Y2RuRh (space group P4/mmm) by r²SCAN (remark: metallic, and in good metals electrons carry most of the heat) -> bulk/shear modulus ratio 2.50, longitudinal speed of sound 4.75 km/s, transverse speed of sound 2.42 km/s, average acoustic velocity 2.72 km/s, Debye temperature θD 299 K, minimum phonon thermal conductivity 0.73 W/m·K
Y₃Zn₉In₂ (space group #71) by r²SCAN (remark: metallic, and in good metals electrons carry most of the heat) -> bulk/shear modulus ratio 1.75, longitudinal speed of sound 4.51 km/s, transverse speed of sound 2.57 km/s, average acoustic velocity 2.85 km/s, Debye temperature θD 320 K, minimum phonon thermal conductivity 0.76 W/m·K
TiCo₄Zn₃ (space group #139) by r²SCAN (remark: metallic, and in good metals electrons carry most of the heat) -> bulk/shear modulus ratio 1.67, longitudinal speed of sound 5.52 km/s, transverse speed of sound 3.19 km/s, average acoustic velocity 3.54 km/s, Debye temperature θD 459 K, minimum phonon thermal conductivity 1.3 W/m·K
LaRh₃Pt₂ (space group #191) by r²SCAN (remark: metallic, and in good metals electrons carry most of the heat) -> bulk/shear modulus ratio 2.33, longitudinal speed of sound 4.79 km/s, transverse speed of sound 2.50 km/s, average acoustic velocity 2.80 km/s, Debye temperature θD 319 K, minimum phonon thermal conductivity 0.80 W/m·K